DFT results

substitutional N on an O site near the amorphous HfO2/amorphous In3GaZn2O8 interface, 6.4 Å into the amorphous In3GaZn2O8 from interface 1 by HSE06 (remark: one site in one model; shallow levels aren't counted; includes a wider rearrangement of the stack) → stable charge state at the VBM of amorphous In3GaZn2O8 3 e, thermodynamically stable charge state for E_F at the a-In3GaZn2O8 CBM -1 e
defect complex of an oxygen vacancy and an added nitrogen atom near the a-Al2O3/a-In3GaZn2O8 heterointerface, 6.7 Å into the amorphous In3GaZn2O8 from interface 2 by HSE06 (remark: one site in one model; shallow levels aren't counted; includes a wider rearrangement of the stack) → stable charge state at the VBM of amorphous In3GaZn2O8 4 e, thermodynamically stable charge state for E_F at the a-In3GaZn2O8 CBM -1 e